Calculated properties

Calculations on a regular Si-O bond near the interface of SiO2 on Si0.5Ge0.5(001) strained to Si (0.8 Å into the amorphous SiO2 from interface 1, total charge 0, reaction: among the atoms of Si-O + H2O, a step that breaks O-H and forms Si-O, Si-O and O-H) with hybrid DFT (HSE06) (remark: one path at one site in one model; a more direct path may be much lower; not checked against measurements) yield a ΔETS vs. neutral site + H₂O(g) of 2.12 eV.
Calculations on CH₄ on clean F-43m ZnS(110) (molecular adsorption, coverage 0.82 nm⁻²) with RPBE-D3//r2SCAN+rVV10 (remark: the same calculation in r2SCAN+rVV10 missed its lab check) yield an Ead (negative values indicate attraction to the surface) of -0.22 eV.
With HSE06 on r2SCAN geometries, we obtain for a Zn atom (bonded to 5 O; to 4 O without the defect; 3.91 Å from the defect) at interstitial H (charge +1; as a hydroxyl; nearest metals Zn at 2.3 Å, Ga at 2.5 Å, Zn at 2.5 Å, In at 2.7 Å and Ga at 2.9 Å) in amorphous InGaZnO_x (In/Ga/Zn molar ratio 2/1/2) (remark: such values missed their lab check; a learned potential made the glass; the sign means little, as η is near 1) a ⁶⁷Zn quadrupolar coupling constant C_Q of 14.0 MHz.
With RPBE, we obtain for an isolated Ta adatom at the A-type step (square microfacet) of Pt(111) (remark: the same calculation in r2SCAN+rVV10 missed its lab check on barriers; the adatom is metastable, as it's lower once it enters or rearranges the surface) an upper-terrace diffusion barrier (hopping) of 0.085 eV, an energy barrier for hops parallel to the step, at its lower edge of 0.949 eV, an E_hop for descent over the step (from the upper edge) of 1.326 eV, an Ehrlich–Schwoebel barrier for hopping (step-descent saddle energy minus terrace saddle energy) of 1.093 eV, a step-down diffusion barrier via atomic exchange, relative to the upper-edge site of 0.012 eV and an ES barrier for descent by exchange, E_saddle(step) − E_saddle(terrace) of -0.221 eV.
Calculations on a single Pt adatom on Rh(111) with r2SCAN+rVV10 (remark: this method missed its lab check on metal adatoms; the slab's magnetism may be an artefact) yield an Ead, free-atom reference (negative for exothermic adsorption) of -4.956 eV.
With harmonic transition-state theory on RPBE//rev-vdW-DF2, we obtain for the reaction SiCl4* → SiCl3* + Cl* on Ni/Si-terminated NiSi(111) precovered with 2.6 PF3 per nm² (1.16 nm² cell) (remark: may be too fast, as any rise to the separated fragments isn't counted) a base-10 logarithm of the reaction probability per incident gas molecule at 300 °C, if not blocked by the layer of -20.3.
With r2SCAN+rVV10, we obtain for the band of the bend of GeH bonded to three Ge (2 modes per cell) at the reacting site before the step Ge-H* + Hf(NEtMe)4 → Ge-NEtMe* + HfH(NEtMe)3 on H-saturated Ge(100)-2×1 (two H per dimer, one on each Ge) (simulation cell of 1.3 nm²) an ω_harm (intensity-weighted mean) of 555 1/cm and a harmonic frequency of the deuterated isotopologue (D replacing H) of 396 1/cm.
With r2SCAN molecular dynamics, we obtain for a PKA on the Ga sublattice of InGaAs₂ (CuAu-ordered zinc blende, 4 As nearest neighbours, 144-atom supercell at 0 K, recoil along [-0.75 1 0.93], 65° from the nearest bond direction, impact parameter 2.0 Å to the In atom 3.6 Å ahead, single trajectory, 8.29 eV recoil energy) a minimum Ga–In pair separation r_min attained in the simulation box of 2.52 Å and a minimum In–In pair separation r_min attained in the simulation box of 3.53 Å.